Simulation summary

r2SCAN gives Ti3W2MoB4 (space group Amm2, no. 38) (slab: large) an E_ads(H) from r2SCAN of -1.38 eV, a ΔE_ads(OH) at the r²SCAN level of -2.474 eV and a r2SCAN adsorption energy of H relative to that of OH of 1.09 eV. r2SCAN predicts that the (010) surface of Zr3Ni (space group Cmcm, no. 63) (slab: large) has an E_ads(H) from r2SCAN of -1.22 eV.